Ge_Zn with added H near the a-Al2O3/a-InGaZn4O7 interface, 2.3 Å into the a-InGaZn4O7 from interface 1 by DFT (r2SCAN) (remark: one site in one model; its depth differs with its charge; not checked against measurements) => binding energy relative to interstitial H 6.9 Å into amorphous InGaZn4O7, bound positive, Fermi level at the amorphous InGaZn4O7 valence band edge -1.18 eV, binding energy (positive if bound) relative to interstitial H 6.9 Å into the amorphous InGaZn4O7, Fermi level at mid-gap of amorphous InGaZn4O7 -1.18 eV, binding energy relative to interstitial H 6.9 Å into amorphous InGaZn4O7, bound positive, Fermi level at the amorphous InGaZn4O7 conduction band edge -1.18 eV